Calculated properties

Calculations on MgPtAl3 in P21/m, no. 11 with r²SCAN yield a reflectivity (450 nm) of 65 %, a reflectivity (550 nm) of 63 %, a reflectivity (633 nm) of 66 % and a reflectivity (650 nm) of 67 %.

Calculations on PdHfF6 in Fm-3m, no. 225 with GW (G₀W₀@r2SCAN) yield a computed band-gap energy of 6.13 eV.

With r²SCAN, we obtain for Cu2ZnO3 in Pmmn, no. 59 an electron DOS effective mass of 8.6 m_e, an effective density of states in the conduction band at 300 K of 6.4e+20 per cm³, an E(next same-spin CB) − E(lowest CB) of 0.00 eV, an effective mass of holes of 1.6 m_e, a m_h* (DOS) of 5.3 m_e and a valence-band effective DOS at 300 K of 3.1e+20 per cm³.

Calculations on EuMo(PO4)2 in P-1, no. 2 with r2SCAN+U yield a Fermi-level DOS projected onto Eu 5d orbitals (per eV per Eu atom) of 0.014, a Fermi-level DOS projected onto Eu 4f orbitals (per eV per Eu atom) of 4.63, a Fermi-level DOS projected onto Mo 4d orbitals (per eV per Mo atom) of 1.19, a Fermi-level DOS projected onto P 3p orbitals (per eV per P atom) of 0.018 and a Fermi-level DOS projected onto O 2p orbitals (per eV per O atom) of 0.11.